* Er-doped anatase TiO$_{2}$ with 1 Er on the Ti sublattice and 1 H at interstitial sites per 8 f.u., lowest arrangement found, stress-free, space group Cm: DD-PBE0 on r2SCAN+rVV10 geometries (remark: not checked against measurements; 4f levels left out) calculated band gap 3.72 eV
* dissociation step *CCHC → *CHC + *C on the (211) facet of Ir: rev-vdW-DF2 (remark: not checked against measurements) reaction energy (each species adsorbed separately) -0.47 eV
* a-In–Ga–Zn–O with cation ratio In:Ga:Zn = 2:1:2, O atom (bonded to 2 In, 1 Ga and 1 Zn; 3.89 Å from the defect) at an O vacancy (charge 0; the missing O was bonded to 2 In and 2 Zn; nearest metals In at 2.0 Å, In at 2.2 Å, Zn at 2.6 Å, Zn at 3.1 Å and In at 3.7 Å): LAK on r2SCAN geometries (remark: such values missed their lab check; a learned potential made the glass; it may ionize in a larger cell) quadrupole coupling C_Q of ¹⁷O 1.03 MHz
* Hf(NMe2)4 adsorbed on hydroxylated monoclinic HfO2(-111), with 2.3 terminal OH, 2.3 bridging OH and 2.3 H2O per nm², coverage 0.76 per nm², intact: ωB97M-V//r2SCAN+rVV10 (remark: not checked against measurements; at best metastable, as a reacted form is lower in r2SCAN+rVV10; a bond of the surface opens) adsorption energy (negative if bound) -1.85 eV
* a Ga dangling bond (backed by three N) near the interface of HfO2 on GaN(0001), 0.7 Å into the GaN from interface 1, the Ga face, (0001), of GaN against HfO2: HSE06 hybrid DFT (remark: one site in one model; shallow levels aren't counted) stable charge with the Fermi level at the VBM of GaN 1 e, stable charge with the Fermi level at the CBM of GaN 0.00 e
* octafluorocyclobutane adsorbed on Si(100)-(2×1), with one Cl on each dimer atom, coverage 0.85 per nm², intact: RPBE-D3//r2SCAN+rVV10 (remark: not checked against measurements) adsorption energy (negative if bound) -0.14 eV
* amorphous indium-gallium oxide (2:1 In:Ga), O atom (neighbours Ga at 1.90 Å (which has 4 O), In at 2.04 Å (4 O), In at 2.21 Å (6 O), In at 2.48 Å (6 O); 3.36 Å from the defect) at an O vacancy (charge +1; the missing O was bonded to 3 In and 1 Ga; nearest metals In at 1.9 Å, In at 2.1 Å, Ga at 2.2 Å, In at 2.7 Å and Ga at 3.3 Å): r2SCAN meta-GGA (remark: a learned potential made the glass; this form is never the stable one in HSE06) net s spin on the atom (in its PAW sphere) 0.005 electrons, net p spin on the atom (in its PAW sphere) 0.049 electrons
* β-Si$_{3}$N$_{4}$ (space group P6$_{3}$/m), substitutional Fe impurity at the Si site (FeSi), charge 0, spin 2, about Cs symmetry, nucleus: N with 2 Si at 1.73 Å and 1 Fe at 1.83 Å, 1.83 Å from the atom with the most spin: r2SCAN on HSE06 geometries (remark: the ground state is unsure) quadrupole coupling eQVzz/h of ¹⁴N -1.52 MHz, net spin on the atom (in its Voronoi cell) 0.155 electrons
* low-density a-InGaZnO$_{4}$ (ρ = 5.53 g/cm³), In atom (neighbours O at 2.10, 2.12, 2.14 and 2.23 Å; H at 1.81 Å; nearest metal Ga at 3.16 Å; 1.81 Å from the defect) at interstitial H (charge -1; as H on metal; nearest metals In at 1.8 Å, In at 2.1 Å, Zn at 2.9 Å, In at 3.4 Å and In at 3.5 Å): LAK on r2SCAN geometries (remark: such values missed their lab check, which had only other elements; a learned potential made the glass; usually not the lowest form at this charge) quadrupole coupling C_Q of ¹¹⁵In -106 MHz, field-gradient asymmetry η 0.50
* V_O+H complex in a-InZnO with In:Zn = 1:2, charge +1, with H bonded to Zn at 1.81 Å, Zn at 1.83 Å, Zn at 1.86 Å, and 2.71 Å from the nearest O: r2SCAN meta-GGA (remark: a learned potential made the glass; this method's wavenumbers just missed their lab check) highest harmonic wavenumber of H 1043 cm-1, Bader charge of H -0.46 e
* gas-phase reaction Ag(acac) + H2O → Ag(OH) + Hacac, acac: acetylacetonato: ωB97M-V//PBE0-D3(BJ) (remark: not checked against measurements) reaction enthalpy at 298 K 92.9 kJ/mol, Gibbs energy of reaction at 298 K and 1 bar 85 kJ/mol, Gibbs energy of reaction at 500 K and 1 bar 79 kJ/mol, Gibbs energy of reaction at 700 K and 1 bar 72 kJ/mol
* θ-Al2O3 (space group C2/m), vacancy of O next to interstitial H, charge -1, at a 3-fold site of O, Cs symmetry, local vibrational mode: the 3rd highest of 3, a bend or wag of H across its bonds to Al and Al: PBEsol at r2SCAN's lattice harmonic wavenumber 1117 cm-1
* iPrOH adsorbed on 4H-SiC(0001), with one OH on each top Si atom, coverage 1.02 per nm², intact: HSE06-D3//r2SCAN+rVV10 (remark: not checked against measurements; an idealized termination) adsorption energy (negative if bound) -0.57 eV
* a parallel bilayer of InSe sliding from AbbA BccB to AbbA CaaC stacking, at -2% biaxial strain, sites lettered from the bottom, anions in capitals: r2SCAN+rVV10 (remark: not checked against measurements) peak interlayer shear stress 274 MPa, 2D elastic constant C11 of one layer 67.5 N/m, 2D elastic constant C12 of one layer 22.0 N/m
* gas-phase dissociative ionization e⁻ + NbEtCl4 → NbEtCl3⁺ + Cl + 2 e⁻: B2GP-PLYP-D3(BJ)//ωB97X-D3(BJ) (remark: not checked against measurements) thermochemical threshold energy at 0 K 10.42 eV
* B diffusion into the Rh(111) surface, 1.8 B atoms/nm², from its most stable site up to 2.15 Å deep to that 2.15 to 4.3 Å deep: BEEF-vdW + harmonic transition-state theory on rescaled rev-vdW-DF2 geometries and vibrations (remark: not checked against measurements) log10 of the rate constant in s⁻¹ (200 °C) -16.3, log10 of the rate constant in s⁻¹ (300 °C) -11.2, log10 of the rate constant in s⁻¹ (400 °C) -7.6